DFT results

According to transition-state theory on RPBE with rev-vdW-DF2's prefactor, a single Ti adatom on bare TiN(111), ending in Ti (remark: the same calculation in r2SCAN+rVV10 missed its lab check on barriers; the program warned about an electronic state; the slab's magnetism may be an artefact) has a per-path rate constant for hopping in the lowest-barrier direction at 25 °C of 5e+10 s⁻¹ and a per-path rate constant for hopping in the lowest-barrier direction at 100 °C of 1.1e+11 s⁻¹.

According to transition-state theory on r2SCAN+rVV10, a single F adatom on Au(111) (remark: this method missed its lab check on barriers) has a per-path rate constant for hopping in the lowest-barrier direction at 25 °C of 6e+10 s⁻¹ and a per-path rate constant for hopping in the lowest-barrier direction at 100 °C of 1.4e+11 s⁻¹.

At the transition-state theory on RPBE with PBEsol's prefactor level, a single Pt adatom on a pseudomorphic Ru monolayer on Pt(111) (remark: not checked against measurements; the added element's arrangement is assumed) shows a per-path rate constant for hopping in the lowest-barrier direction at 25 °C of 62000 s⁻¹, a per-path rate constant for hopping in the lowest-barrier direction at 100 °C of 2.1e+06 s⁻¹, a per-path rate constant for hopping in the lowest-barrier direction at 250 °C of 1.1e+08 s⁻¹ and a per-path rate constant for hopping in the lowest-barrier direction at 400 °C of 1e+09 s⁻¹.

At the transition-state theory on PBEsol with r2SCAN+rVV10's prefactor level, an isolated Pt adatom on strained Mo(110) (in-plane εxx = εyy = −3%) (remark: not checked against measurements) shows a per-path rate constant for hopping in the lowest-barrier direction at 25 °C of 100 s⁻¹, a per-path rate constant for hopping in the lowest-barrier direction at 100 °C of 11000 s⁻¹, a per-path rate constant for hopping in the lowest-barrier direction at 250 °C of 2.2e+06 s⁻¹ and a per-path rate constant for hopping in the lowest-barrier direction at 400 °C of 4.1e+07 s⁻¹.

According to transition-state theory on RPBE, Ir/Ni(100) (single adatom) (remark: the same calculation in r2SCAN+rVV10 missed its lab check on barriers) has a per-path rate constant for hopping in the lowest-barrier direction at 25 °C of 3.5e-07 s⁻¹, a per-path rate constant for hopping in the lowest-barrier direction at 100 °C of 0.0022 s⁻¹, a per-path rate constant for hopping in the lowest-barrier direction at 250 °C of 45 s⁻¹ and a per-path rate constant for hopping in the lowest-barrier direction at 400 °C of 11000 s⁻¹.

According to transition-state theory on rev-vdW-DF2 with r2SCAN+rVV10's prefactor, a single C adatom on bare CoSi2(111), ending in a Si-Co-Si trilayer (remark: the same calculation in r2SCAN+rVV10 missed its lab check on barriers) has a per-path rate constant for hopping in the lowest-barrier direction at 25 °C of 62 s⁻¹, a per-path rate constant for hopping in the lowest-barrier direction at 100 °C of 11000 s⁻¹, a per-path rate constant for hopping in the lowest-barrier direction at 250 °C of 4e+06 s⁻¹ and a per-path rate constant for hopping in the lowest-barrier direction at 400 °C of 1e+08 s⁻¹.

At the transition-state theory on RPBE with r2SCAN+rVV10's prefactor level, Ag adatom on Ag(111), 1.5% biaxial tension (remark: not checked against measurements; only a scale, as the barrier is under 3 kT) shows a per-path rate constant for hopping in the lowest-barrier direction at 25 °C of 1.5e+11 s⁻¹, a per-path rate constant for hopping in the lowest-barrier direction at 100 °C of 2.3e+11 s⁻¹, a per-path rate constant for hopping in the lowest-barrier direction at 250 °C of 3.9e+11 s⁻¹ and a per-path rate constant for hopping in the lowest-barrier direction at 400 °C of 5.1e+11 s⁻¹.

According to transition-state theory on PBEsol, isolated Ag_ad on Rh(111) (biaxial tension, ε = 1.5%) (remark: not checked against measurements) has a per-path rate constant for hopping in the lowest-barrier direction at 25 °C of 3e+10 s⁻¹ and a per-path rate constant for hopping in the lowest-barrier direction at 100 °C of 6.4e+10 s⁻¹.

According to transition-state theory on r2SCAN+rVV10, a single N adatom on bare WC(0001), ending in W (remark: this method missed its lab check on barriers) has a per-path rate constant for hopping in the lowest-barrier direction at 25 °C of 0.00012 s⁻¹, a per-path rate constant for hopping in the lowest-barrier direction at 100 °C of 0.31 s⁻¹, a per-path rate constant for hopping in the lowest-barrier direction at 250 °C of 2400 s⁻¹ and a per-path rate constant for hopping in the lowest-barrier direction at 400 °C of 350000 s⁻¹.

According to transition-state theory on PBEsol, a single W adatom on the Ru(0001) surface alloy with 25 at.% Ga in the outermost layer (remark: not checked against measurements; the added element's arrangement is assumed) has a per-path rate constant for hopping in the lowest-barrier direction at 25 °C of 2.7e-12 s⁻¹, a per-path rate constant for hopping in the lowest-barrier direction at 100 °C of 1.8e-07 s⁻¹, a per-path rate constant for hopping in the lowest-barrier direction at 250 °C of 0.058 s⁻¹ and a per-path rate constant for hopping in the lowest-barrier direction at 400 °C of 66 s⁻¹.

According to transition-state theory on r2SCAN+rVV10 with RPBE's prefactor, Au/Fe(100) (single adatom) (remark: this method missed its lab check on barriers) has a per-path rate constant for hopping in the lowest-barrier direction at 25 °C of 79 s⁻¹, a per-path rate constant for hopping in the lowest-barrier direction at 100 °C of 9100 s⁻¹, a per-path rate constant for hopping in the lowest-barrier direction at 250 °C of 2.1e+06 s⁻¹ and a per-path rate constant for hopping in the lowest-barrier direction at 400 °C of 4.2e+07 s⁻¹.

According to transition-state theory on r2SCAN+rVV10, a Ta adatom on bare MgO(100) (remark: this method missed its lab check on barriers; assumes that the spin changes freely along the path; functionals disagree on its spin) has a per-path rate constant for hopping in the lowest-barrier direction at 25 °C of 650 s⁻¹, a per-path rate constant for hopping in the lowest-barrier direction at 100 °C of 48000 s⁻¹, a per-path rate constant for hopping in the lowest-barrier direction at 250 °C of 6.5e+06 s⁻¹ and a per-path rate constant for hopping in the lowest-barrier direction at 400 °C of 9.8e+07 s⁻¹.